CoNi2Al3Si4 (I4/mmm), (110) surface, no spin | r2SCAN meta-GGA | work function 4.3 eV
CdHf (P-3m1), (0001) facet | r2SCAN meta-GGA | work function 4.5 eV
CaZrSb2 (R-3m), (10-14) surface | r2SCAN meta-GGA | work function 4.2 eV
N5Ta4 (I4/m), (310) facet | r2SCAN meta-GGA | work function 3.1 eV
BaPtSi (P2_13), (100) facet | DFT (PBEsol) | work function 3.1 eV
LaAl3C3 (P63/mmc), (0001) surface | r2SCAN meta-GGA | work function 1.9 eV
N3Ta4 (R-3m), (10-14) facet | r2SCAN meta-GGA | work function 4.0 eV
CuHfTi (P6_3/mmc), (11-20) facet | r2SCAN meta-GGA | work function 3.9 eV